transition state of the gas-phase protolysis Pt(CH3)3Cp + PH3 → Pt(CH3)2(PH2)Cp + CH4, along the singlet reaction coordinate | ωB97X-D3(BJ) | Pt-C distance (breaking bond) 2.20 Å | Pt-C Mayer bond order (breaking bond) 0.62 | H-P distance (breaking bond) 1.81 Å | H-P Mayer bond order (breaking bond) 0.40 | Pt-P distance (forming bond) 2.51 Å | Pt-P Mayer bond order (forming bond) 0.56